Simulation summary

With WC, we obtain for LiAgMn2TiSe6 (space group P312) a density of states within about 0.4 eV of the Fermi energy of 0.506 states/eV per atom, a spin polarisation in the vicinity of the Fermi level of 42.56 % and a largest local spin magnetic moment μ_spin of 3.772 μ_B. Calculations on neutral antisite niobium on the titanium sublattice (Nb_Ti) (site 4 of 5) in Ti5NbC2N4 (space group P3m1) (supercell of 48 atoms) with vdW-DF-cx (remark: doubtful: the cells may differ in a second way, such as a distortion that only some of them made, so their differences needn't come from the stated change) yield a density of states within about 0.4 eV of the Fermi energy of 0.330 states/eV per atom. Calculations on the neutral hydrogen interstitial (H_i) in MgHf4N5 (space group I4/m) (supercell of 30 atoms) with r²SCAN yield a density of states within about 0.4 eV of the Fermi energy of 0.189 states/eV per atom. Calculations on Pt2B (space group Fddd) with rev-vdW-DF2 yield a density of states within about 0.4 eV of the Fermi energy of 0.310 states/eV per atom. With LDA, we obtain for a bismuth atom occupying a sulfur lattice site (Bi_S) (next to 2 Cu and 2 Ge) in Cu2GeS3 (space group Imm2) (site fraction 1/15) a density of states within about 0.4 eV of the Fermi energy of 0.193 states/eV per atom. Calculations on Al substituting for Zn (next to 10 Zn) in MgHfZn11 (space group P-1) (1 in 22) with optB88-vdW yield a density of states within about 0.4 eV of the Fermi energy of 0.232 states/eV per atom. With AM05, we obtain for Li6FeCl8 (space group Fm-3m) (remark: doubtful: the average over energy may be far from the value at the Fermi level itself, and can even change the other way) a density of states within about 0.4 eV of the Fermi energy of 0.279 states/eV per atom. Calculations on Pd7InSb2 (space group I4/mmm) with r²SCAN yield a density of states within about 0.4 eV of the Fermi energy of 0.323 states/eV per atom.